compound & system & functional & remark & result \\
\hline
a-Ga2O3 & O atom (bonded to 3 Ga; 3.77 Å from the defect) at interstitial H (charge +1; as a hydroxyl; nearest metals Ga at 2.2 Å, Ga at 2.3 Å, Ga at 2.6 Å, Ga at 2.9 Å and Ga at 2.9 Å) & LAK on r²SCAN geometries & such values missed their lab check; a learned potential made the glass; includes a lasting rearrangement of the glass & oxygen-17 quadrupolar coupling C_Q 5.66 MHz \\
m-HfO2 & defect pair of H at an interstitial site and N replacing O, charge +1, spin 1/2, on the O site with 3 Hf at a mean 2.08 Å, about C1 symmetry, nucleus: N with 1 H at 1.03 Å and 3 Hf at 2.17 to 2.50 Å, part of the defect and with the most spin & HSE06 hybrid DFT & this charge is never the stable one & ¹⁴N HFC principal value Aii (lowest in magnitude) -12.3 MHz; ¹⁴N A-tensor eigenvalue of intermediate magnitude -13.0 MHz; largest-magnitude principal component of the nitrogen-14 hyperfine interaction 97.2 MHz; core contribution to A_iso(¹⁴N) -36.4 MHz \\